crystal & system & functional & remark & ground-state QTAIM charge of Si [e] & Bader charge of Si with the core hole (hole charge included) [e] \\
\hline
pristine p(2×2)-reconstructed Si(100) with buckled dimers & surface Si atom (bonded to 3 Si, and to Cl of the adsorbate; 0.4 Å below the adsorbate-free surface's top heavy atom) beside intact adsorbed AlMe2Cl, areal coverage of 0.85 per square nanometer & r²SCAN on r²SCAN+rVV10 geometries & partly dissociated, with a bond stretched by over 18%; at best metastable, as a reacted form is lower & 0.23 & -0.65 \\